Computed values

LAK on r2SCAN geometries predicts that a Ga atom (bonded to 4 O; 3.33 Å from the defect) at interstitial H (charge -1; as H on metal; nearest metals Zn at 1.6 Å, Ga at 1.8 Å, Ga at 2.7 Å, In at 3.1 Å and Ga at 3.3 Å) in glassy InGaZnO₄ (remark: such values missed their lab check; a learned potential made the glass; usually not the lowest form at this charge) has a ⁷¹Ga C_Q of 7.1 MHz.